Simulation summary

Crystal; System; Functional; Remark; Relative energy (bulk P42/mnm rutile plus free NH3 at 0 K taken as zero) [meV per cation]; Relative energy of the corresponding bulk phase (bulk rutile, P42/mnm, taken as zero) [meV per cation]
unsupported (101) thin film of I41/amd anatase TiO2 with a thickness of 4 metal-atom layers; 2 adsorbed NH3 per face in a 2×1 cell (39 Å²); LDA on r²SCAN+rVV10 geometries; "not checked against measurements; these methods wrongly put other TiO2 phases below rutile"; -95.6; -35.8